DFT results

At the PBEsol level, the Al2 Cu1(10-10) surface [P-3m1, trigonal] (d_slab = 4.9 Å) shows a WF of 4.36 eV.
At the PBE level, the Al2 C2 Nb1 Ti3(11-20) surface [P3m1, trigonal] (d_slab = 4.6 Å) shows a WF of 3.73 eV.
At the r2SCAN level, the C4 Nb1 Si3(11-20) surface [R3m, rhombohedral] (d_slab = 4.7 Å) shows a WF of 4.62 eV.
Experiment gives TiSi2 (Fddd) a work function of 3.95 eV. At the PBE level, the (010) surface of C54 TiSi2 [Fddd] (4.1 Å film) shows a WF of 4.39 eV.
According to r2SCAN, the (001) surface of ReSTe [F-43m] (5.0 Å film) has a WF of 4.86 eV.
At the PBEsol level, the (010) surface of HfTiGe2 [Amm2] (3.8 Å film) shows a WF of 4.17 eV.
At the PBEsol level, the (10-10) surface of ScNbInC [P63mc] (5.6 Å film) shows a WF of 3.73 eV.
According to LDA, the Al5 Cu1(001) surface [P2/m, monoclinic] (d_slab = 6.7 Å) has a WF of 4.22 eV.